DFT results

compound, space group, system, method, remark, result
α-GaN, -, "Na_Ga, charge +1, C3v symmetry, atom: the defect's Na, with 4 N as neighbours", r²SCAN, the ground state's spin is unsure, highest local vibrational mode (LVM) frequency with only this atom allowed to move 282 cm^-1; Einstein wavenumber along the intermediate principal axis (all other atoms fixed) 278 cm^-1; Einstein wavenumber along the softest principal axis (all other atoms fixed) 253 cm^-1
rhombohedral perovskite LaAlO₃, -, "nearest-neighbor Si_Al–V_La pair, charge -2, C1 symmetry, atom: the defect's Si, with 6 O as neighbours", HSE06 at r2SCAN's lattice, -, highest local vibrational mode (LVM) frequency with only this atom allowed to move 508 cm^-1
diamond cubic Si, No. 227, "nearest-neighbor S_Si–Sb_Si pair, charge +1, C3v symmetry, atom: the defect's S, with 3 Si as neighbours", RPBE at r2SCAN's lattice, -, highest single-atom vibrational wavenumber in a 64-site cell with one k-point and all other atoms frozen 298 cm^-1
beta-Ga2O3, C2/m, "Be on Ga's site next to Cl on O's site, charge +2, at a 4-fold site of Ga and a 3-fold site of O, C1 symmetry, atom: the defect's Cl, with 1 O, 1 Be and 1 Ga as neighbours", r²SCAN, the ground state's spin is unsure, highest local vibrational mode (LVM) frequency with only this atom allowed to move 413 cm^-1; Einstein wavenumber along the intermediate principal axis (all other atoms fixed) 290 cm^-1; Einstein wavenumber along the softest principal axis (all other atoms fixed) 226 cm^-1
3C-SiC, -, "nearest-neighbor O_C–O_C pair, 3C polytype, charge +2, Cs symmetry, atom: the defect's O with the shorter distance to its nearest Si, with 3 Si as neighbours", PBEsol at r2SCAN's lattice, -, highest local vibrational mode (LVM) frequency with only this atom allowed to move 529 cm^-1
corundum (Al₂O₃), -, "nearest-neighbor Si_Al–Oᵢ pair, charge -1, C1 symmetry, atom: the defect's O, with 4 Al and 3 O as neighbours", r²SCAN, -, highest local vibrational mode (LVM) frequency with only this atom allowed to move 747 cm^-1; Einstein wavenumber along the intermediate principal axis (all other atoms fixed) 588 cm^-1; Einstein wavenumber along the softest principal axis (all other atoms fixed) 561 cm^-1
diamond-cubic Ge, No. 227, "nearest-neighbor Ga_Ge–Fᵢ pair, at the measured lattice, charge 0, C1 but nearly Cs symmetry, atom: the defect's F, with 1 Ge and 1 Ga as neighbours", r²SCAN, -, highest local vibrational mode (LVM) frequency with only this atom allowed to move 529 cm^-1; Einstein wavenumber along the intermediate principal axis (all other atoms fixed) 201 cm^-1; Einstein wavenumber along the softest principal axis (all other atoms fixed) 93 cm^-1
ZB GaAs, -, "F_As, charge 0, C2v symmetry, atom: the defect's F, with 2 Ga as neighbours", RPBE at r2SCAN's lattice, -, highest single-atom vibrational wavenumber in a 64-site cell with one k-point and all other atoms frozen 235 cm^-1
HfO2, Pca21, "C on O's site next to Y on Hf's site, charge -1, at a 4-fold site of O, C1 symmetry, atom: the defect's C, with 1 O, 3 Hf and 1 Y as neighbours", r²SCAN, -, highest local vibrational mode (LVM) frequency with only this atom allowed to move 823 cm^-1; Einstein wavenumber along the intermediate principal axis (all other atoms fixed) 575 cm^-1; Einstein wavenumber along the softest principal axis (all other atoms fixed) 548 cm^-1
wurtzite AlN, P63mc, "interstitial N, charge -1, Cs symmetry, atom: the defect's N, with 1 N and 4 Al as neighbours", r²SCAN, -, highest local vibrational mode (LVM) frequency with only this atom allowed to move 918 cm^-1; Einstein wavenumber along the intermediate principal axis (all other atoms fixed) 649 cm^-1; Einstein wavenumber along the softest principal axis (all other atoms fixed) 367 cm^-1
monoclinic ZrO₂, No. 14, "nearest-neighbor Cl_O–Si_Zr pair, charge +1, at a 3-fold site of O, C1 symmetry, atom: the defect's Si, with 5 O and 1 Cl as neighbours", r²SCAN, -, highest local vibrational mode (LVM) frequency with only this atom allowed to move 528 cm^-1; Einstein wavenumber along the intermediate principal axis (all other atoms fixed) 464 cm^-1; Einstein wavenumber along the softest principal axis (all other atoms fixed) 446 cm^-1
cubic Sc₂O₃, No. 206, "N_O, charge +4, C1 symmetry, atom: the defect's N, with 2 O and 4 Sc as neighbours", r²SCAN, -, highest local vibrational mode (LVM) frequency with only this atom allowed to move 882 cm^-1; Einstein wavenumber along the intermediate principal axis (all other atoms fixed) 751 cm^-1; Einstein wavenumber along the softest principal axis (all other atoms fixed) 238 cm^-1